Calculated properties

Crystal & Space group & System & Theory & Result \\
\hline
Ca₂LaRuO₆ & P-1, triclinic & - & HLE17 & largest local spin magnetic moment μ_spin 2.150 Bohr magnetons \\
Fe₉Al₂Ga & C2/m, monoclinic & C2/m atomic arrangement & DFT-PBEsol & D_calc 7.633 g/cc; average nearest-neighbor distance ⟨dNN⟩ 2.447 Å; a-axis lattice constant 6.932 Å; b-axis length 12.02 Å; c-axis lattice parameter 6.933 Å; interaxial angle β in the conventional cell 109.4 deg \\
Ni₃AuSn₂Sb & Cm, monoclinic & ε_biax = +1% in the (001) plane & DFT-HSE06 & density of electronic states g(E) within roughly 0.2 eV on either side of the Fermi level 0.340 states/eV per atom \\
Zr₂PtNiSi₄ & Pm, monoclinic & - & DFT-r2SCAN & a-axis lattice constant 6.039 Å; b-axis length 3.055 Å; c-axis lattice parameter 6.882 Å; D_calc 7.173 g/cc; average nearest-neighbor distance ⟨dNN⟩ 2.496 Å; interaxial angle β in the conventional cell 90.21 deg \\